Computed values

formula & system & method & remark & result \\
\hline
a-SiO$_2$ slab carrying 1.4 free OH per nm² of surface & etch step (*O)3Si(OH) + HCl(g) → (*O)2SiCl(OH) + *OH (HCl breaking the Si-O back bond), at the Si that starts bonded to O at 1.62, O at 1.64, O at 1.64 and O at 1.66 Å, whose 1.66 Å bond breaks, 1.45 nm² cell & r²SCAN+rVV10 & one patch of a glass that a learned potential made; one site of one small amorphous model; other bonds change too; the surface is metastable, as it has a lower form; so low a frequency is only rough & transition-state imaginary frequency ν‡ (lower limit) 132 1/cm \\
clean Si(111)-2×2 with adatoms & reaction SiHCl3(g) → SiCl3* + H* (dissociative adsorption; SiCl3 goes to the Si rest atom and H to the Si adatom) at an adatom and the nearest rest atom (bare Si and bare Si), 1.54 nm² cell & r²SCAN+rVV10 & so low a frequency is only rough & transition-state ν$_{imag}$ (lower bound) 59 1/cm \\